DFT results

Calculations on MgCdBe$_2$S$_4$ (I$\bar{4}$, #82) with r2SCAN yield a volume of 19 Å³ per atom.
With PBEsol, we obtain for Ni$_2$Ge (P$\bar{6}$2m, #189) a volume of 12 Å³ per atom.